First-principles data

MgO (F-43m), (110) surface, 11.4 Å film by HSE06+D3(BJ) => calculated smallest direct gap 4.641 eV; vs measured: bulk MgO (Fm-3m): band gap = 7.7 eV (direct, optical)
niccolite (nickel monoarsenide), (112̄0) facet, 9.1 Å thick layer by PBEsol => work function 4.93 eV